First-principles data

## palladium oxide PdO₂ (R-3m)
r2SCAN+rVV10 results
layer electron affinity: 6.15 eV
layer thickness between outermost nuclei: 1.96 Å
layer strain when freed: 0.0 %
layer spacing in the crystal: 4.88 Å
shortest contact between layers: 2.92 Å

## BiO(IO₃) (Pca2₁), Cl-for-O substitution, 4a site at (0.15, 0.7, 0.23)
HSE06 results
transition level above valence band (+1/-1): 2.57 eV
transition level below conduction band (+1/-1): 0.97 eV

## Nb4VS8 (P63/mmc), (0001) surface, ending in half a plane of V over 4 S
r2SCAN results
moment within spheres of topmost atoms (V): 2.27 μB

## Cu2Ga2Te3S (C2), Ga on Cu's site
r2SCAN+rVV10 with HSE06 band edges results
remark: further charges may be stable
zero phonon line (hole capture at charge 0): 0.80 eV
relaxation energy (hole capture at charge 0): 0.45 eV

## ScNiC2 (P4/nmm), (111) surface, ending in C over ScC
r2SCAN results
surface energy: 1.36 J/m2

## AsO₂ (Pnma)
r2SCAN+rVV10 with HSE06 band edges results
n type limit below conduction band: 1.83 eV

## gamma-Y₂Si₂O₇ (P2₁/c), Mg-for-Y substitution
r2SCAN with HSE06 band edges results
remark: further charges may be stable
unpaired electrons (charge 0): 1
unpaired electrons (charge -1): 0.00

## Cu₃PSe₄ (I-42m), (110) surface, terminated by Se over 2 Cu, from the bulk band edges
r2SCAN results
ionization energy: 5.55 eV